First-principles data

amorphous GaZnO_x (Ga/Zn = 1/2), H atom (neighbours Ga at 1.55 Å (which has 3 O); nearest O at 2.65 and 2.65 Å) at an O vacancy holding one H (charge +1; as H on metal; the missing O was bonded to 2 Ga and 1 Zn; nearest metals Ga at 1.7 Å, Zn at 2.9 Å, Ga at 3.0 Å, Zn at 3.4 Å and Zn at 3.4 Å)
functional: DFT-r2SCAN
remark: such values missed their lab check, which had only other elements; a learned potential made the glass
quadrupole coupling C_Q of ²H: 0.076 MHz
field-gradient asymmetry η: 0.01

InP [F-43m], Sn on In's site at the coherent twin boundary on (111), a rotation twin, charge +1, relative to its site in the bulk on the polar fault's lower-energy side
functional: HSE06 on r2SCAN geometries (VASP)
remark: not checked against measurements; uncertain by about 0.005 eV from the potential step across the fault
site energy (1.3 Å from the fault's middle towards the anion face, in hexagonal stacking): 0.017 eV
site energy (2.1 Å from the fault's middle towards the cation face, in cubic stacking): -0.002 eV

amorphous Al2O3 with 7.2 OH per nm², surface Al atom (bonded to 5 O; 3.2 Å below the surface's top heavy atom; one of 3 alike)
functional: PBEsol ΔSCF on r2SCAN+rVV10 geometries
remark: one small patch, and a learned potential made the glass; the surface is metastable, as it has a lower form; its calibration, in a metal, may not carry over
core-level Al 2p3/2 binding energy (from the vacuum level, calibrated to one measured line): 79.57 eV

OH-terminated amorphous SiO2 (4.1 OH nm⁻²), tetrakis(dimethylamido)hafnium adsorbed on a full inhibitor layer of HCOOH (bound by HCOOH + OH* → CHO2* + H2O; 4.1 per nm²), less one molecule per cell,, cell footprint 1.45 nm²
functional: rev-vdW-DF2//r2SCAN+rVV10
remark: not checked against measurements; one patch of a glass that a learned potential made; the slab has a lower form
molecular adsorption energy (negative if bound): -0.84 eV

gas-phase silylation Ru(CH3)Cp(CO)2 + Si2H6 → Ru(SiH3)Cp(CO)2 + SiH3CH3
functional: transition-state theory with Eckart tunneling on r2SCAN-D4//ωB97X-D3(BJ)
remark: not checked against measurements; part of the path wasn't followed, so the barrier may be higher
log10 of the rate constant in cm³ molecule⁻¹ s⁻¹ (100 °C, high-pressure limit): -35.0
log10 of the rate constant in cm³ molecule⁻¹ s⁻¹ (200 °C, high-pressure limit): -30.9
log10 of the rate constant in cm³ molecule⁻¹ s⁻¹ (300 °C, high-pressure limit): -28.1
log10 of the rate constant in cm³ molecule⁻¹ s⁻¹ (400 °C, high-pressure limit): -26.2

bare TiN(100), reaction TiCl4 → TiCl3* + Cl* at a full inhibitor layer of bis(dimethylamino)dimethylsilane (bound by SiMe2(NMe2)2 → SiC4H12N* + C2H6N*; 1.1 per nm²), less one molecule per cell,, 1.78 nm² cell
functional: r2SCAN+rVV10
remark: its electronic state is in doubt
Bader charge of the reacting N atom at the transition state: -1.89 e
Bader charge of the reacting Cl atom at the transition state: -0.74 e

antipolar orthorhombic (Pbca) Hf0.5Zr0.5O2 with Sc on 6.25% of the cation sites and compensating vacancies on 1.56% of the O sites, clamped to the polar phase's (111) plane at +1% biaxial strain, in its own lowest orientation, one quasi-random Hf15Zr15Sc2O63 cell
functional: HSE06 on r2SCAN+rVV10 geometries
remark: not checked against measurements
energy relative to the polar Pca21 film: -4.9 meV per formula unit

aqueous [Co(SO4)2(H2O)4]²⁻ ion, octahedral, quartet, ligand bound by 2 sulfuryl O; ligand, in any protonation state: sulfate
functional: ωB97M-V/SMD//B3LYP-D4 with no outer waters
lowest Wiberg bond order from Co to the ligand's sulfuryl O: 0.18
highest Wiberg bond order from Co to the ligand's sulfuryl O: 0.20
lowest Wiberg bond order from Co to water: 0.15
highest Wiberg bond order from Co to water: 0.16

(001) SnF4, reaction Sn* + 4 F* + 3 Sn(acac)2(g) → Sn vacancy + SnF(acac)3(g) + 3 SnF(acac)(g) at a top Sn atom (originally bonded to 6 F), simulation cell with a 1.65 nm² cross-section parallel to the surface
functional: RPBE//r2SCAN+rVV10
remark: r2SCAN+rVV10 missed its lab check on which materials etch
overall reaction energy per atom removed: 0.63 eV

CH2CHCH2(ads) → CH2CHCH(ads) + H(ads) on the Rh(211) surface
functional: harmonic transition-state theory on optB88-vdW//rev-vdW-DF2
remark: the same calculation in rev-vdW-DF2 missed its lab check on barriers
log10 of the forward rate constant in s⁻¹ (200 °C): 5.6
log10 of the forward rate constant in s⁻¹ (300 °C): 6.7
log10 of the forward rate constant in s⁻¹ (400 °C): 7.6
log10 of the backward rate constant in s⁻¹ (300 °C, per site at unit coverages): 9.2

silicon-I, nearest-neighbor Ga_Si–V_Si pair, spin-polarized, total moment 0 μB at charge state +1 and 1 μB at charge state 0
functional: DD-r2SCAN
mass-weighted displacement ΔQ between the charge states (+1/0): 2.73 amu^½ Å
largest displacement of an atom between the charge states (+1/0): 0.27 Å

ion-pair production in the gas phase (e + SiClBrI2 → SiBrI2⁺ + Cl⁻ + e)
functional: B2GP-PLYP-D3(BJ)//ωB97X-D3(BJ)
remark: not checked against measurements
thermochemical threshold energy at 0 K: 8.05 eV

formation of SiH2(OH)2 and GeH(SiH3)3 from H2O and Ge(SiH3)3(SiH2OH) in aqueous solution, pure water as a continuum only, non-dissociated solutes at 1 mol/L
functional: r2SCAN-D4/SMD//B3LYP-D4
remark: checked against only a few measurements
Gibbs energy of reaction at 25 °C: -85.0 kJ/mol

CH3OH adsorbed on Mo(111)
functional: rev-vdW-DF2
zero-point energy change on adsorption: 0.03 eV
net Bader charge on the adsorbate: -0.06 e
work function change on adsorption (one adsorbate per 1.2 nm²): -0.45 eV
highest harmonic wavenumber of the adsorbate: 3308 cm-1

the gas-phase reaction ZnMe(OMe) → ZnHMe + HCHO
functional: transition-state theory on PBE0-D3(BJ)
remark: not checked against measurements
log10 of the high-pressure rate constant in s⁻¹ (200 °C): -4.4
log10 of the high-pressure rate constant in s⁻¹ (300 °C): -1.4
log10 of the high-pressure rate constant in s⁻¹ (400 °C): 0.8

MgO:Sr (rock salt, 8 Sr_Mg in 16 f.u.), SQS, no configurational averaging, zero stress, space group: P1, pseudocubic axes: a ≤ b ≤ c
functional: DFT (LDA)
remark: the same calculation in PBEsol on the r2SCAN+rVV10 structure missed its lab check
optical permittivity along a: 3.66
optical permittivity along b: 3.64
optical permittivity along c: 3.63

aqueous cleavage of the Si-Si bond of Si(AsH2)(SiH3)(OH)-SiH3 (a cluster model of silicon with arsenic) by water, model with 3 extra explicit waters, reacting directly in pure water without forming an adduct
functional: ωB97M-V/C-PCM//B3LYP-D4
remark: this method missed its lab check; the change with temperature is unreliable
log10 of the Eyring rate per bond in s⁻¹ (80 °C, in pure water): -6.3
log10 of the Eyring rate per bond in s⁻¹ (160 °C, in pure water): -4.3

clean Cu(111) surface, H2 adsorbed on a full inhibitor layer of iodoethane (bound by EtI → C2H5* + I*; 2.7 per nm²), A = 1.48 nm², P = 10 Pa
functional: transition-state theory on r2SCAN+rVV10
remark: this method missed its lab check on layers' densities and losses
log10 of the equilibrium fractional coverage by the intact molecule, ignoring reactions (250 °C): -7.1

the reaction NH2* → NH* + H* on Si-terminated C54-TiSi2(111)
functional: harmonic transition-state theory on RPBE//rev-vdW-DF2
log10 of the forward rate constant in s⁻¹ (200 °C): 2.0
log10 of the forward rate constant in s⁻¹ (300 °C): 3.9
log10 of the forward rate constant in s⁻¹ (400 °C): 5.3
log10 of the backward rate constant in s⁻¹ (300 °C, per site at unit coverages): 5.1

elementary step SiF2I2* + * → SiFI2* + F* on Mo3Si(110) with Si termination
functional: rev-vdW-DF2
F-Si distance in the transition state (breaking bond): 2.65 Å
magnitude of the transition state's imaginary frequency (rigid slab): 120 cm-1
net Bader charge on the adsorbate in the transition state: -0.91 e
zero-point correction to the forward barrier: -0.04 eV

beta-silicon nitride [No. 176], point defect N_Si, charge -3, atom: Si with 5 N at 1.70 to 1.89 Å, 1.9 Å from the defect
functional: DFT-r2SCAN
Bader charge of Si (ground state): 3.09 e
change in the Bader charge of Si (from the perfect crystal): 0.01 e

gas-phase dissociative ionization e⁻ + RuMe(CO) → RuMe + CO⁺ + 2 e⁻
functional: PBE0-D3(BJ)//ωB97X-D3(BJ)
remark: not checked against measurements
thermochemical threshold energy at 0 K: 16.15 eV

dissociation step *CH3C(O)NC → *CH3CO + *CN on the (0001) facet of Ru
functional: harmonic transition-state theory on r2SCAN+rVV10//rev-vdW-DF2
remark: the same calculation in rev-vdW-DF2 missed its lab check on barriers
log10 of the forward rate constant in s⁻¹ (200 °C): 4.2
log10 of the forward rate constant in s⁻¹ (300 °C): 5.7
log10 of the forward rate constant in s⁻¹ (400 °C): 6.8
log10 of the backward rate constant in s⁻¹ (300 °C, per site at unit coverages): 4.2

isolated neutral Mg–Ru atom pair, lowest-energy state found, zero impact parameter, as a function of c.m. collision energy
functional: scalar-relativistic Hartree-Fock
remark: not checked against measurements
distance of closest approach (at 1 eV): 2.196 Å
distance of closest approach (at 3 eV): 1.919 Å
distance of closest approach (at 10 eV): 1.565 Å
distance of closest approach (at 30 eV): 1.278 Å
distance of closest approach (at 100 eV): 0.988 Å
distance of closest approach (at 300 eV): 0.733 Å

cubic scandia [No. 206], point defect Si_i
functional: r2SCAN with HSE06 band edges
remark: a lower state may be missing
zero phonon line (hole capture at charge 0): 3.97 eV
relaxation energy (hole capture at charge 0): 0.90 eV
mean phonon energy (hole capture at charge 0): 71 meV
lower bound on the Huang Rhys factor (hole capture at charge 0): 12.7
classical barrier to nonradiative capture (hole capture at charge 0): 2.62 eV
emission width at 300 K (hole capture at charge 0): 0.63 eV

wurtzite cadmium selenide, point defect Ge_Se
functional: r2SCAN+rVV10 with HSE06 band edges
remark: spin-orbit coupling matters here, and is left out; may be too deep
transition level above valence band (+2/0): 0.71 eV
transition level below conduction band (+2/0): 0.88 eV

TaSi2 [P6422], (10-11) surface, outer planes as cut: TaSi/Ta/TaSi/Si at depths of 0.0/0.6/1.2/1.7 Å
functional: r2SCAN+rVV10//rev-vdW-DF2
remark: not checked against measurements
work function: 4.2 eV
lab value: TaSi2 (P6222): work function = 4.71 eV (298 K)

aqueous [Cd(C3H2O4)(H2O)6] complex, distorted capped trigonal prismatic, singlet, ligand bound by 1 carboxyl O; ligand, in any protonation state: malonate
functional: B3LYP-D4/C-PCM with no outer waters
bond length from Cd to the ligand's carboxyl O: 2.277 Å
shortest bond length from Cd to water: 2.345 Å
longest bond length from Cd to water: 2.605 Å

isolated neutral Ar–I atom pair, lowest electronic state found, positive when I carries the partial positive charge
functional: scalar-relativistic r2SCAN
dipole moment (0.6 Å apart): -1.98 D
dipole moment (0.7 Å apart): 0.05 D
dipole moment (0.8 Å apart): -0.49 D
dipole moment (0.9 Å apart): -1.85 D
dipole moment (1 Å apart): -2.32 D
dipole moment (1.1 Å apart): -2.52 D

clean Si(001)-(2×1) under −3.0% biaxial strain, reaction Ga (adatom) + Si (top layer) → Ga (top layer) + Si (adatom) (an adatom's exchange into the top layer), cell cross-section 2.22 nm² parallel to the surface
functional: rev-vdW-DF2//r2SCAN+rVV10
remark: not checked against measurements; a bare dimer is flat rather than buckled in some state
reaction energy: 0.70 eV

low-density amorphous InGaZnO4 (5.53 g/cm³), Ga atom (bonded to 4 O; 3.30 Å from the defect) at an O vacancy (charge +2; the missing O was bonded to 2 In, 1 Ga and 1 Zn; nearest metals Zn at 2.2 Å, In at 2.5 Å, In at 2.6 Å, Ga at 3.0 Å and Ga at 3.3 Å)
functional: DFT-r2SCAN
remark: not checked against measurements; a learned potential made the glass; includes a lasting rearrangement of the glass; without the cell's charged background, about 0.2 eV higher per unit of positive charge; with the core hole its sign may differ
initial-state Ga 1s binding-energy shift (relative to its element's mean in the defect-free film): 0.32 eV
initial-state Ga 1s binding-energy shift (relative to the same atom without the defect): -0.01 eV

hydrogen interstitial (H_i) in a-In-Ga-Zn-O with In:Ga:Zn = 1:1:2, averaged across samples
functional: r2SCAN + transition-state theory
remark: a learned potential made the glass; the activation energy is too high, to judge by measurements
log10 of the defect's diffusivity in cm²/s (at 100 °C, Fermi level at the conduction band minimum, with trapping at charge -1): -17.3
log10 of the defect's diffusivity in cm²/s (at 200 °C, Fermi level at the conduction band minimum, with trapping at charge -1): -14.0
log10 of the defect's diffusivity in cm²/s (at 300 °C, Fermi level at the conduction band minimum, with trapping at charge -1): -11.9
log10 of the defect's diffusivity in cm²/s (at 400 °C, Fermi level at the conduction band minimum, with trapping at charge -1): -10.4